First-principles data

the gas-phase dissociative ionization e⁻ + Mo(PhEt)(CO) → Mo(PhEt)⁺ + CO + 2 e⁻, PhEt: ethylbenzene; B2GP-PLYP-D3(BJ)//ωB97X-D3(BJ) (remark: not checked against measurements); thermochemical threshold energy at 0 K: 7.98 eV
process InCl(AsH$_{3}$)(g) + e⁻ → In(AsH$_{3}$)(g) + Cl⁺(g) + 2e⁻; PBE0-D3(BJ)//ωB97X-D3(BJ) (remark: not checked against measurements); thermochemical threshold energy at 0 K: 17.41 eV
gas-phase DEA pathway of As(NH$_{2}$)$_{2}$ with As(NH$_{2}$)⁻ as the ionic fragment and NH$_{2}$ as the neutral fragment; CCSD(T)//ωB97X-D3(BJ) (remark: not checked against measurements); thermochemical threshold energy at 0 K: 2.09 eV
S atom elimination from MoSCl$_{2}$ upon gas-phase electron capture to leave the MoCl$_{2}$⁻ anion; ωB97M-V//ωB97X-D3(BJ) (remark: not checked against measurements); thermochemical threshold energy at 0 K: 2.06 eV
gas-phase electron–Co(O)H collision process yielding the CoH⁺ fragment ion, a neutral O atom and 2 free electrons; B2GP-PLYP-D3(BJ)//ωB97X-D3(BJ) (remark: not checked against measurements); thermochemical threshold energy at 0 K: 12.13 eV
process RuF(OH)(g) + e⁻ → Ru(OH)(g) + F⁺(g) + 2e⁻; r2SCAN-D4//ωB97X-D3(BJ) (remark: not checked against measurements); thermochemical threshold energy at 0 K: 22.83 eV
the gas-phase ion-pair formation e⁻ + IrOCl3 → IrOCl2⁺ + Cl⁻ + e⁻; PBE0-D3(BJ)//ωB97X-D3(BJ) (remark: not checked against measurements); thermochemical threshold energy at 0 K: 8.25 eV
gas-phase dissociative ionization e⁻ + Rh(CNMe) → Rh + CNMe⁺ + 2 e⁻, CNMe: methyl isocyanide; r2SCAN-D4//ωB97X-D3(BJ) (remark: not checked against measurements; a ground state's spin is unsure; an atom's spin-orbit lowering may be too small); thermochemical threshold energy at 0 K: 13.39 eV